With ωB97M-V//PBE0-D3(BJ), we obtain for the gas-phase reaction Zn(C2H5)(dmap) → Zn(dmap) + C2H5 (dmap: 1-dimethylamino-2-propoxide) (remark: not checked against measurements) a reaction enthalpy ΔrH at T = 298 K of 290.5 kJ mol⁻¹.
Calculations on the gas-phase reaction Bi(NMe2)3 + HF → BiF(NMe2)2 + HNMe2 with ωB97M-V//PBE0-D3(BJ) (remark: not checked against measurements) yield a reaction enthalpy ΔHr at T = 298 K of -70.5 kJ mol⁻¹, a ΔG (298 K, 1 bar) of -84 kJ mol⁻¹, a ΔG (500 K, 1 bar) of -93 kJ mol⁻¹ and a ΔG (700 K, 1 bar) of -101 kJ mol⁻¹.
With PBE0-D3(BJ)//ωB97X-D3(BJ), we obtain for the gas-phase protolysis Al(CH3CH(CH3)O)(CH3)2 + N2H4 → Al(NH2NH)(CH3)2 + CH3CH(CH3)OH an enthalpy change of the reaction at 298 K of 42.7 kJ mol⁻¹.
Calculations on the homogeneous gas-phase silylation step WF₆ + Si₂H₆ → W(SiH₃)F₅ + SiH₃F with r2SCAN-D4//ωB97X-D3(BJ) (remark: not checked against measurements) yield an enthalpy change of the reaction at 298 K of 55.4 kJ mol⁻¹.
With ωB97M(2)//PBE0-D3(BJ), we obtain for the gas-phase reaction HfCpCl3 → HfCl3 + Cp (remark: not checked against measurements) a reaction enthalpy ΔrH at T = 298 K of 450.9 kJ mol⁻¹.
With PBE0-D3(BJ), we obtain for the gas-phase reaction CH2CHNH2 → CH2CH + NH2 (remark: not checked against measurements) a reaction enthalpy ΔrH at T = 298 K of 428.3 kJ mol⁻¹ and a ΔrS at 298 K, 1 bar of 163 J/(mol K).
Calculations on the gas-phase reaction Li(OiPr) → Li(OH) + propene with ωB97M-V//PBE0-D3(BJ) (remark: not checked against measurements) yield a reaction enthalpy ΔHr at T = 298 K of 62.7 kJ mol⁻¹, a ΔG (298 K, 1 bar) of 17 kJ mol⁻¹, a ΔG (500 K, 1 bar) of -16 kJ mol⁻¹ and a ΔG (700 K, 1 bar) of -48 kJ mol⁻¹.
With CCSD(T)//PBE0-D3(BJ), we obtain for the gas-phase reaction GaMe2(NHEt) → GaMe2(NH2) + C2H4 (remark: not checked against measurements) a reaction enthalpy ΔHr at T = 298 K of 62.7 kJ mol⁻¹.
Calculations on the gas-phase reaction RuCp2 → RuCp + Cp with CCSD(T)//PBE0-D3(BJ) (remark: not checked against measurements) yield a reaction enthalpy ΔrH at T = 298 K of 610.1 kJ mol⁻¹.
Calculations on gas-phase abstraction from AlH(CH₃)₂ by OH to form AlH(CH₂)(CH₃) and H₂O with r2SCAN-D4//ωB97X-D3(BJ) yield an enthalpy change of the reaction at 298 K of -84.4 kJ mol⁻¹.
With PBE0-D3(BJ)//ωB97X-D3(BJ), we obtain for the gas-phase protolysis ZrCl4 + N2H4 → Zr(NH2NH)Cl3 + HCl (remark: the same calculation in ωB97M-V missed its lab check on transition metals' reaction enthalpies) an enthalpy change of the reaction at 298 K of 18.5 kJ mol⁻¹.
Calculations on the gas-phase reaction AlHI2 → AlI + HI with RPBE//PBE0-D3(BJ) (remark: the same calculation in ωB97M-V missed its lab check) yield a reaction enthalpy ΔrH at T = 298 K of 174.2 kJ mol⁻¹.